First-principles data

Within HSE12s, W7Mo5 in C2/m is found to have a calculated band gap of 0.00 eV.

Within rVV10, a neutral Pd monovacancy ($\mathrm{V_{Pd}}$) (site 1 of 2) in ordered PdTeSe$_{0.5}$S$_{0.5}$ in P2$_{1}$ (supercell size: 24 atoms) (remark: doubtful: it relaxed to a cell whose proportions differ from the given one's by over 8%) is found to have a density of states N(E) averaged over approximately E$_{F}$ ± 0.4 eV of 0.357 states/eV per atom.

Within HSE06+D3, a two-dimensional crystal of ordered Sr$_{0.5}$Ca$_{0.5}$I$_{2}$ in P2/m (layer count 1) is found to have a calculated lowest direct bandgap of 5.154 eV and a directional harmonic mean hole mass ⟨1/m$_{h}$*⟩⁻¹ of 0.658 m₀.

Within GGA-PBEsol, strontium copper platinum oxide (Sr$_{3}$CuPtO$_{6}$) in C2/c (remark: not the ground state) is found to have a maximum local spin moment of 0.556 μB.

The (1 1 0) face of strontium scandium oxide (Sr$_{2}$Sc$_{2}$O$_{5}$) in C2/m (7.7 Å slab) was studied in GGA-PBEsol, where its E$_{surf}$ equals 1.06 J/m².

C1 Hf1 N3 Zr3 in P4mm was studied in GGA-PBEsol, where its density of states N(E) averaged over approximately E$_{F}$ ± 0.2 eV equals 0.293 states/eV per atom, its Hill-averaged shear modulus G$_{H}$ equals 174.2 GPa, its modulus of elasticity (Hill average) equals 428.4 GPa, its elastic modulus C$_{11}$ equals 484.8 GPa, its elastic modulus C$_{12}$ equals 197.9 GPa and its elastic modulus C$_{13}$ equals 108.8 GPa.

Within HSEsol, a neutral Cr-on-Nb antisite in Nb2Cr3Si in P63/mmc (36-atom cell) is found to have a density of states N(E) averaged over approximately E$_{F}$ ± 0.4 eV of 0.355 states/eV per atom.

Mg substituting for Zn (site 1 of 2) in SrZn3 in Pmmn (4.17% Mg) was studied in HSE03, where its density of states N(E) averaged over approximately E$_{F}$ ± 0.4 eV equals 0.442 states/eV per atom.

Within PET-OMat-S (machine-learned potential), the (11$\bar{2}$0) face of lanthanum iron silicide (LaFe$_{2}$Si) in R3m (5.9 Å slab) is found to have an E$_{surf}$ of 1.53 J/m².

Within MACE-MPA-0 (machine-learned potential), a neutral Zr monovacancy ($\mathrm{V_{Zr}}$) (17-fold site) in zirconium tin sulfide (Zr$_{5}$Sn$_{3}$S) in P6$_{3}$/mcm (36-site supercell, all Δμ = 0 relative to the elemental phases) is found to have a formation energy E$_{f}$ of 2.22 eV.

Within r²SCAN, a neutral Ca monovacancy ($\mathrm{V_{Ca}}$) in calcium rhodium nickel germanide (Ca$_{2}$RhNiGe$_{2}$) in P$\bar{4}$m2 (supercell size: 24 atoms) is found to have a density of states N(E) averaged over approximately E$_{F}$ ± 0.4 eV of 0.730 states/eV per atom.

Within GGA-PBEsol, Ni substituting for Co in Co2ZnGe in P4/mmm (1 in 16) is found to have a substitutional energy of -0.05 eV.